First-principles data

Ca3Fe7Si6O24 in P1; r²SCAN+U; elastic tensor component C45: -6.8 GPa; elastic tensor component C46: -0.3 GPa; elastic tensor component C56: 0.1 GPa
Ca2NiSn2 in C2/m, monoclinic; r2SCAN meta-GGA; elastic tensor component C46: 2.8 GPa
SrC in C2/m, monoclinic; r²SCAN+rVV10; elastic tensor component C44: 0.6 GPa; elastic tensor component C55: 7.8 GPa; elastic tensor component C66: 10.4 GPa; elastic tensor component C15: -4.1 GPa; elastic tensor component C25: 3.7 GPa; elastic tensor component C35: 0.5 GPa
CaFe2AsN in Cmcm; r2SCAN meta-GGA; elastic tensor component C11: 171 GPa; elastic tensor component C12: 64.8 GPa; elastic tensor component C13: 65.0 GPa; elastic tensor component C22: 234 GPa; elastic tensor component C23: 55.2 GPa; elastic tensor component C33: 189 GPa
ZrVCu2Ge4 in P4mm, tetragonal; r2SCAN meta-GGA; elastic tensor component C11: 232 GPa; elastic tensor component C12: 89.3 GPa; elastic tensor component C13: 89.4 GPa; elastic tensor component C33: 199 GPa; elastic tensor component C44: 92.4 GPa; elastic tensor component C66: 107 GPa
BaAu2Ga5 in C2/m, monoclinic; r2SCAN meta-GGA; elastic tensor component C44: 30.9 GPa; elastic tensor component C55: 25.0 GPa; elastic tensor component C66: 31.5 GPa; elastic tensor component C15: 13.0 GPa; elastic tensor component C25: -11.4 GPa; elastic tensor component C35: -5.3 GPa
Y5Ga6 in Cmmm, orthorhombic; r2SCAN meta-GGA; elastic tensor component C44: 43.4 GPa; elastic tensor component C55: 70.0 GPa; elastic tensor component C66: 52.2 GPa
NaCuHfSe3 in Pnma, orthorhombic; r2SCAN meta-GGA; elastic tensor component C44: 27.9 GPa; elastic tensor component C55: 5.1 GPa; elastic tensor component C66: 15.2 GPa
InF2 in C2/c, monoclinic; r2SCAN meta-GGA; elastic tensor component C44: 35.6 GPa; elastic tensor component C55: 18.3 GPa; elastic tensor component C66: 19.3 GPa; elastic tensor component C15: -1.2 GPa; elastic tensor component C25: -2.6 GPa; elastic tensor component C35: -8.2 GPa
La8ZnBi5 in I-4, tetragonal; r²SCAN+rVV10; elastic tensor component C16: 0.2 GPa
Cu2C4N2H4SI2 in P-1, triclinic; r²SCAN+rVV10; elastic tensor component C11: 25.2 GPa; elastic tensor component C12: 15.5 GPa; elastic tensor component C13: 11.5 GPa; elastic tensor component C22: 45.5 GPa; elastic tensor component C23: 12.8 GPa; elastic tensor component C33: 25.0 GPa
NiAl2S4 in Imma, orthorhombic; r2SCAN meta-GGA; elastic tensor component C44: 21.7 GPa; elastic tensor component C55: 64.7 GPa; elastic tensor component C66: 28.5 GPa
MgHf3Ru4 in P4/mmm, tetragonal; r2SCAN meta-GGA; elastic tensor component C11: 359 GPa; elastic tensor component C12: 106 GPa; elastic tensor component C13: 93.0 GPa; elastic tensor component C33: 308 GPa; elastic tensor component C44: 73.3 GPa; elastic tensor component C66: 89.0 GPa
La4Pd12Au in Im-3m, cubic; r2SCAN meta-GGA; elastic tensor component C11: 157 GPa; elastic tensor component C12: 104 GPa; elastic tensor component C44: 23.5 GPa
Li2CoW2O8 in P-1; r²SCAN+U; elastic tensor component C44: 64.2 GPa; elastic tensor component C55: 65.2 GPa; elastic tensor component C66: 57.7 GPa; elastic tensor component C14: -6.1 GPa; elastic tensor component C15: 22.6 GPa; elastic tensor component C16: 9.3 GPa
Y4Pt3Ag in Pm, monoclinic; r2SCAN meta-GGA; elastic tensor component C11: 142 GPa; elastic tensor component C12: 93.7 GPa; elastic tensor component C13: 71.7 GPa; elastic tensor component C22: 145 GPa; elastic tensor component C23: 83.3 GPa; elastic tensor component C33: 118 GPa
Mg2Ag3Sn2 in Immm, orthorhombic; r2SCAN meta-GGA; elastic tensor component C44: 19.9 GPa; elastic tensor component C55: 26.8 GPa; elastic tensor component C66: 16.3 GPa
Cd(C2H6OS)2(SCN)2 in P-1, triclinic; r²SCAN+rVV10; elastic tensor component C11: 39.5 GPa; elastic tensor component C12: 6.6 GPa; elastic tensor component C13: 10.0 GPa; elastic tensor component C22: 22.8 GPa; elastic tensor component C23: 13.0 GPa; elastic tensor component C33: 25.5 GPa
Cs2RbV3F12 in P-1; r²SCAN+U; elastic tensor component C44: 22.8 GPa; elastic tensor component C55: 19.3 GPa; elastic tensor component C66: 21.2 GPa; elastic tensor component C14: 0.1 GPa; elastic tensor component C15: 1.6 GPa; elastic tensor component C16: 3.6 GPa
Rh4Si3P in Pm, monoclinic; r2SCAN meta-GGA; elastic tensor component C11: 421 GPa; elastic tensor component C12: 114 GPa; elastic tensor component C13: 124 GPa; elastic tensor component C22: 266 GPa; elastic tensor component C23: 169 GPa; elastic tensor component C33: 365 GPa
Ba2Ag4Sn3Sb in P-4m2, tetragonal; r2SCAN meta-GGA; elastic tensor component C11: 73.4 GPa; elastic tensor component C12: 40.0 GPa; elastic tensor component C13: 46.9 GPa; elastic tensor component C33: 75.2 GPa; elastic tensor component C66: 19.0 GPa
CaAu2ZnGa in I-4m2, tetragonal; r2SCAN meta-GGA; elastic tensor component C11: 77.8 GPa; elastic tensor component C12: 74.5 GPa; elastic tensor component C13: 80.7 GPa; elastic tensor component C33: 123 GPa; elastic tensor component C44: 23.2 GPa; elastic tensor component C66: 20.2 GPa
La3Mg3Pd2Au in P-62m; r2SCAN meta-GGA; elastic tensor component C11: 86.1 GPa; elastic tensor component C12: 43.9 GPa; elastic tensor component C13: 54.2 GPa; elastic tensor component C33: 94.0 GPa; elastic tensor component C44: 29.5 GPa
Nb2Co2Au in P4/mbm, tetragonal; r2SCAN meta-GGA; elastic tensor component C11: 310 GPa; elastic tensor component C12: 131 GPa; elastic tensor component C13: 140 GPa; elastic tensor component C33: 296 GPa; elastic tensor component C44: 94.5 GPa; elastic tensor component C66: 109 GPa